| Formula | Case | Method | Remark | Result |
|---|---|---|---|---|
| 4 Rh atoms clustered on an α-cristobalite SiO2(101) surface having 4.9 single surface hydroxyls (one OH per Si) per nm² | lowest-energy isomer identified, without surface reaction | PBEsol | the same calculation in r2SCAN+rVV10 missed its lab check; may include a change of the surface itself; rests on an intact structure that is metastable against reacting with the surface | island binding energy per atom with respect to well-separated adatoms (> 0 if bound) 1.71 eV; energy required to detach a single atom from the cluster onto the bare surface as an isolated adatom 2.94 eV; E_f/atom, referenced to the bulk metal 3.13 eV; energy released per atom on forming the adsorbed cluster from free gas-phase atoms (positive if exothermic) 3.55 eV |
| amorphous InGaZnO4 (cooled at 3 K/ps) | Ga atom (with a share of the trapped electrons; neighbours O at 1.84, 1.89 and 1.90 Å; nearest metal In at 2.60 Å; 2.03 Å from the defect) at an O vacancy holding one H (charge -1; as H on metal; the missing O was bonded to 1 Ga and 3 Zn; nearest metals Zn at 2.0 Å, Ga at 2.0 Å, In at 2.1 Å, Zn at 2.8 Å and Ga at 2.9 Å) | r²SCAN ΔSCF | not checked against measurements; a learned potential made the glass; metals trap two of the electrons, and in HSE06 such forms are almost never as stable as charge +1; without the cell's charged background, about 0.2 eV higher per unit of positive charge | Ga 2p chemical shift in binding energy, referenced to the average of all Ga sites in the defect-free film -0.67 eV |